DFT results

r²SCAN ΔSCF on r²SCAN+rVV10 geometries run on bare Pt(111), C atom (in C6H5CoO; bonded to O and Co, and to Pt of the surface) of the adsorbed product of the step CoCp(CO)2 → Co(C5H5)(CO)* + CO*, coverage 0.94 per nm² (remark: its lab check passed, but had no case like this; not fully relaxed in its magnetic state; the product may have lower forms) finished: BE(C 1s) relative to the Fermi edge with single-line experimental calibration = 285.73 eV
PBEsol ΔSCF on r²SCAN+rVV10 geometries run on bare m-HfO₂(-111) surface, C atom (in C4H9O; bonded to 3 H and C; one of 3 alike) of reacted tBuOH (split into C4H9O (on Hf) and H (on O)), adsorbed at an areal density of 0.76/nm² (remark: its lab check passed, but had no case like this; other products may be lower) finished: EB(C 1s) (adsorbate-free surface E_vac = 0, calibrated to one experimental line) = 289.97 eV
HSE06 ΔSCF on r²SCAN+rVV10 geometries run on clean (0001) face of Al₂O₃ in the alpha phase, C atom (bonded to O and S, and to O of the surface) of intact adsorbed COS, adsorbed at an areal density of 0.73/nm² (remark: its lab check passed, but had no case like this; less sure, as electrons probably drifted into a level that the hole pulls down) finished: EB(C 1s) (adsorbate-free surface E_vac = 0, calibrated to one experimental line) = 294.84 eV
PBEsol ΔSCF on r²SCAN geometries run on monoclinic HfO₂(001) sandwiched between Ti₃AlC(001) electrodes, added C atom (bonded to 2 Al at 2.04 to 2.05 Å, 3 Ti at 2.16 to 2.33 Å and 1 Hf at 2.60 Å; 0.5 Å outside the electrode's outer plane) at interstitial C (0.5 Å outside the electrode's outer plane) in a stack (remark: atoms' shifts narrowly missed their lab check; one small model of the interface; the stack's own moments are left out) finished: C 1s XPS peak position in binding energy (EF = 0, calibrated to one measured peak) = 282.87 eV, C 1s BE shift vs. the mean BE inside the defect-free electrode = 0.53 eV, initial-state component of the C 1s binding-energy shift, referenced to the average peak position inside the electrode in the defect-free structure = 0.62 eV, screening contribution to the C 1s binding-energy shift, referenced to the average inside the electrode of the defect-free stack = -0.09 eV
PBEsol ΔSCF on r²SCAN+rVV10 geometries run on amorphous SiO₂ surface with OH at an areal density of 4.1 nm⁻², C atom (in a molecule with no bond to the surface; bonded to 3 H and C; one of 2 alike) of intact adsorbed HNEt2, adsorbed at an areal density of 0.69/nm² (remark: its lab check passed, but had no case like this; one small patch, and a learned potential made the glass; the surface is metastable, as it has a lower form; at best metastable, as a reacted form is lower) finished: EB(C 1s) (adsorbate-free surface E_vac = 0, calibrated to one experimental line) = 290.05 eV
PBEsol ΔSCF on r²SCAN+rVV10 geometries run on clean (110) surface of tantalum, C atom (in C5H5; bonded to H and 2 C, and to Ta of the surface) of the adsorbed product of the step RuCp2 → Ru(C5H5)* + C5H5*, adsorbed at an areal density of 0.81/nm² (remark: its lab check passed, but had no case like this; the product may have lower forms) finished: BE(C 1s) relative to the Fermi edge with single-line experimental calibration = 284.02 eV
r²SCAN ΔSCF on r²SCAN+rVV10 geometries run on amorphous InGaZnO₄ surface with OH at an areal density of 6.9 nm⁻², C atom (in C3H10NOSn; bonded to 3 H and N; one of 2 alike) of the adsorbed product of the step O-SnMe(NMe2)2* + H2O → O-SnMe(NMe2)(OH)* + HNMe2 (earlier: SnMe(NMe2)3 binds at O-H and loses NMe2 as HNMe2), adsorbed at an areal density of 0.86/nm² (remark: its lab check passed, but had no case like this; one small patch, and a learned potential made the glass; the surface is metastable, as it has a lower form; the product may have lower forms) finished: EB(C 1s) (adsorbate-free surface E_vac = 0, calibrated to one experimental line) = 290.67 eV
r²SCAN ΔSCF on r²SCAN+rVV10 geometries run on clean (110) surface of molybdenum, C atom (bonded to 3 H and C; one of 6 alike) of intact adsorbed 2,2,6,6-tetramethyl-3,5-heptanedione (enol), adsorbed at an areal density of 0.65/nm² (remark: its lab check passed, but had no case like this) finished: BE(C 1s) relative to the Fermi edge with single-line experimental calibration = 284.90 eV
PBEsol ΔSCF on r²SCAN+rVV10 geometries run on clean (111) surface of iridium, C atom (in C8H20N2Si; bonded to 3 H and C; one of 6 alike) of reacted SiH2(NHtBu)2 (split into C8H20N2Si (on Ir) and 2 × H (on Ir)), adsorbed at an areal density of 0.63/nm² (remark: its lab check passed, but had no case like this; other products may be lower; the hole is probably overscreened in this small cell; a charge-transfer final state, so the main line may lie higher) finished: BE(C 1s) relative to the Fermi edge with single-line experimental calibration = 284.70 eV
PBEsol ΔSCF on r²SCAN+rVV10 geometries run on bare monoclinic ZrO2(-111), C atom (bonded to O and 2 C, and to O of the surface) of intact adsorbed acetone, coverage 0.75 per nm² (remark: its lab check passed, but had no case like this; a bond of the surface opens) finished: EB(C 1s) (adsorbate-free surface E_vac = 0, calibrated to one experimental line) = 292.59 eV
r²SCAN ΔSCF on r²SCAN+rVV10 geometries run on (111) surface of TiN with a full NH overlayer where the next nitrogen layer would lie, C atom (bonded to O, and to N of the surface) of intact adsorbed CO, adsorbed at an areal density of 1.08/nm² (remark: its lab check passed, but had no case like this; an idealized termination; a bond of the surface opens) finished: BE(C 1s) relative to the Fermi edge with single-line experimental calibration = 288.02 eV
HSE06 ΔSCF on r²SCAN+rVV10 geometries run on La₂O₃(0001) (hexagonal phase, clean surface), C atom (bonded to O and Mo, and to La of the surface) of intact adsorbed Mo(CO)6, adsorbed at an areal density of 0.83/nm² (remark: its lab check passed, but had no case like this; a bond of the surface opens; a little less sure, as it converged slowly) finished: EB(C 1s) (adsorbate-free surface E_vac = 0, calibrated to one experimental line) = 291.31 eV
PBEsol ΔSCF on r²SCAN+rVV10 geometries run on hydroxyl-covered β-Ga₂O₃(010) slab with 5.8 terminal and 5.8 bridging OH per nm² of surface, C atom (in C2H6Al; bonded to 3 H and Al; C-Al 2.00 Å) of the adsorbed product of the step O-H* + AlMe3 → O-AlMe2* + CH4, adsorbed at an areal density of 0.73/nm² (remark: its lab check passed, but had no case like this; the product may have lower forms) finished: EB(C 1s) (adsorbate-free surface E_vac = 0, calibrated to one experimental line) = 287.71 eV
RPBE ΔSCF on r²SCAN+rVV10 geometries run on clean (111) surface of aluminum, C atom (in C6H7; bonded to H and 2 C, and to Al of the surface; one of 4 alike) of reacted Pt(MeCp)Me3 (split into C3H9Pt (on Al) and C6H7 (on Al)), adsorbed at an areal density of 0.91/nm² (remark: its lab check passed, but had no case like this; other products may be lower) finished: BE(C 1s) relative to the Fermi edge with single-line experimental calibration = 284.86 eV
PBEsol ΔSCF on r²SCAN+rVV10 geometries run on clean (0001) surface of titanium, C atom (in C3H7O; bonded to H, O and 2 C) of reacted iPrOH (split into C3H7O (on Ti) and H (on Ti)), adsorbed at an areal density of 0.84/nm² (remark: its lab check passed, but had no case like this; other products may be lower) finished: BE(C 1s) relative to the Fermi edge with single-line experimental calibration = 286.73 eV
HSE06 ΔSCF on r²SCAN+rVV10 geometries run on bare AlN(10-10), C atom (bonded to H, 2 C and N; one of 2 alike) of intact adsorbed SiH3(NiPr2), coverage 1.08 per nm² (remark: its lab check passed, but had no case like this; at best metastable, as a reacted form is lower) finished: EB(C 1s) (adsorbate-free surface E_vac = 0, calibrated to one experimental line) = 291.47 eV
PBEsol ΔSCF on r²SCAN+rVV10 geometries run on bare, unpassivated (10-10) GaN, C atom (bonded to 2 H and C, and to N of the surface) of intact adsorbed C2H4, adsorbed at an areal density of 1.01/nm² (remark: its lab check passed, but had no case like this) finished: EB(C 1s) (adsorbate-free surface E_vac = 0, calibrated to one experimental line) = 290.31 eV
RPBE ΔSCF on r²SCAN+rVV10 geometries run on clean (010)-oriented NiSi surface (Pnma convention, b shorter than a and c), C atom (bonded to N and 3 C) of intact adsorbed Ta(NtBu)(NEt2)3, adsorbed at an areal density of 0.44/nm² (remark: its lab check passed, but had no case like this; the thin slab distorts; the surface is metastable, as it has a lower form; the hole is probably overscreened in this small cell; a charge-transfer final state, so the main line may lie higher) finished: BE(C 1s) relative to the Fermi edge with single-line experimental calibration = 286.64 eV
RPBE ΔSCF on r²SCAN+rVV10 geometries run on H-covered Ru(0001) (θ = 1 ML, fcc sites), C atom (in a molecule with no bond to the surface; bonded to H, O and 2 C) of intact adsorbed AlMe2(OiPr), adsorbed at an areal density of 0.99/nm² (remark: its lab check passed, but had no case like this; at best metastable, as a reacted form is lower) finished: BE(C 1s) relative to the Fermi edge with single-line experimental calibration = 285.27 eV
r²SCAN ΔSCF on r²SCAN+rVV10 geometries run on F-terminated Si(100)-(2×1) (one F per dimer atom), C atom (in C2H8NSi; bonded to 3 H and N; one of 2 alike) of reacted SiH3(NMe2) (split into C2H8FNSi (with F from the slab, with no bond to the surface) and H (on Si)), adsorbed at an areal density of 0.85/nm² (remark: its lab check passed, but had no case like this; other products may be lower) finished: EB(C 1s) (adsorbate-free surface E_vac = 0, calibrated to one experimental line) = 291.41 eV
HSE06 ΔSCF on r²SCAN+rVV10 geometries run on β-Si₃N₄(0001) termination carrying 6.0 NH₂ + 6.0 NH per nm², C atom (in a molecule with no bond to the surface; bonded to H and 2 C) of intact adsorbed 2,2,6,6-tetramethyl-3,5-heptanedione (enol), adsorbed at an areal density of 0.67/nm² (remark: its lab check passed, but had no case like this) finished: EB(C 1s) (adsorbate-free surface E_vac = 0, calibrated to one experimental line) = 289.10 eV
HSE06 ΔSCF on r²SCAN+rVV10 geometries run on clean rutile-TiO₂(110) slab, C atom (in CH3O; bonded to 3 H and O) of the adsorbed product of the step MeOH → OMe* + H* (MeOH dissociates at a bond to H), adsorbed at an areal density of 0.87/nm² (remark: the product may have lower forms) finished: EB(C 1s) (adsorbate-free surface E_vac = 0, calibrated to one experimental line) = 291.96 eV
r²SCAN ΔSCF on r²SCAN+rVV10 geometries run on clean (110) surface of tungsten, C atom (in C6H14N; bonded to H, N and 2 C; one of 2 alike) of the adsorbed product of the step SiH3(NiPr2) → SiH3* + NiPr2*, adsorbed at an areal density of 0.88/nm² (remark: its lab check passed, but had no case like this; the product may have lower forms) finished: BE(C 1s) relative to the Fermi edge with single-line experimental calibration = 285.55 eV
r²SCAN ΔSCF on r²SCAN+rVV10 geometries run on bare C54-TiSi2(001), C atom (in C3CoO3; bonded to O and Co, and to Si and Ti of the surface) of reacted Co(CO)3(NO) (split into C3CoO3 (on Si and Ti), N (on Si and Ti) and O (on Si and Ti)), coverage 0.64 per nm² (remark: its lab check passed, but had no case like this; the thin slab distorts; the surface is metastable, as it has a lower form; other products may be lower) finished: BE(C 1s) relative to the Fermi edge with single-line experimental calibration = 285.50 eV